Compound	Space group	Theory	Result
Sc3Zn7Al2	R-3m	DFT-r2SCAN	mean Bader basin volume V_Bader of Sc 12.7 Å3; mean Bader basin volume V_Bader of Zn 18.5 Å3; mean Bader basin volume V_Bader of Al 14.2 Å3
LuY3O6	C2	DFT-r2SCAN	mean Bader basin volume V_Bader of Lu 12.5 Å3; mean Bader basin volume V_Bader of Y 12.9 Å3; mean Bader basin volume V_Bader of O 15.9 Å3